## AlB2-type MnB2 (space group P6/mmm), +1.12% shear strain between [0001] and [11-20]
PBEsol results
density of states N(E) averaged over approximately EF ± 0.4 eV: 0.271 states/eV per atom
frequency of the highest optical mode at Γ in the computed cell: 901.6 cm^-1
E_strained − E_unstrained: 0.446 meV atom⁻¹
shear component of the stress tensor: 1.720 GPa

## MgPt4Sb4Y3 (space group P-43m)
PBEsol results
density of states N(E) averaged over approximately EF ± 0.4 eV: 0.290 states/eV per atom
polycrystalline shear modulus in the Voigt-Reuss-Hill approximation: 47.04 GPa
isotropic Young's modulus in the Voigt–Reuss–Hill (VRH) scheme: 123.0 GPa
frequency of the highest optical mode at Γ in the computed cell: 225.9 cm^-1
formation energy referenced to the F-43m phases of MgPtSb and YPtSb: 24.80 meV atom⁻¹
ν (Hill average): 0.308

## ZrTa3Si4Te4 (space group I4mm)
r2SCAN+D3(BJ) results
density of states N(E) averaged over approximately EF ± 0.4 eV: 0.352 states/eV per atom
frequency of the highest optical mode at Γ in the computed cell: 433.2 cm^-1
formation energy referenced to the P4/nmm phases of TaSiTe and ZrSiTe: 8.678 meV atom⁻¹

## MgCuO2 (space group Cmme)
r2SCAN results
density of states N(E) averaged over approximately EF ± 0.4 eV: 0.269 states/eV per atom

## Ni3Ag (space group C2/m)
HSE06 results
remark: doubtful: the cell isn't fully relaxed
density of states N(E) averaged over approximately EF ± 0.4 eV: 0.200 states/eV per atom
degree of spin polarisation around EF: 8.17 %
largest atomic spin magnetic moment: 1.170 Bohr magnetons

## C5Ta6 (space group C2/m), under biaxial strain of -1% in the (001) plane
r2SCAN+SOC results
density of states N(E) averaged over approximately EF ± 0.4 eV: 0.308 states/eV per atom
E_strained − E_unstrained: 4.089 meV atom⁻¹
avg. in-plane stress (+ = tension): -5.545 GPa

## Y4NbV3Si4 (space group I-42m), on the lattice of Sc4NbV3Si4
PBEsol results
remark: doubtful: two programs disagree under PBEsol
density of states N(E) averaged over approximately EF ± 0.4 eV: 0.820 states/eV per atom

## In2IrLa (space group Cmcm)
OFR2 results
density of states N(E) averaged over approximately EF ± 0.4 eV: 0.507 states/eV per atom

## Al2InMg9 (space group P4/mmm)
HSE06 results
density of states N(E) averaged over approximately EF ± 0.4 eV: 0.347 states/eV per atom

## ErIn2N6Sc3 (space group P3m1)
PBEsol+SOC results
density of states N(E) averaged over approximately EF ± 0.4 eV: 0.416 states/eV per atom
largest atomic spin magnetic moment: 2.648 Bohr magnetons
largest single-atom μ_orb (magnitude): 3.793 Bohr magnetons

## TaVIr2O8 (space group Immm), +1% biaxial strain in the (001) plane, other dimensions held
AM05 results
density of states N(E) averaged over approximately EF ± 0.4 eV: 0.426 states/eV per atom
degree of spin polarisation around EF: 31.30 %
largest atomic spin magnetic moment: 1.084 Bohr magnetons

## Mo2N3V (space group R32)
LDA results
density of states N(E) averaged over approximately EF ± 0.4 eV: 0.495 states/eV per atom
polycrystalline shear modulus in the Voigt-Reuss-Hill approximation: 237.7 GPa
isotropic Young's modulus in the Voigt–Reuss–Hill (VRH) scheme: 593.8 GPa
frequency of the highest optical mode at Γ in the computed cell: 625.5 cm^-1
formation energy referenced to the P-6m2 phases of MoN and VN: -28.03 meV atom⁻¹
ν (Hill average): 0.249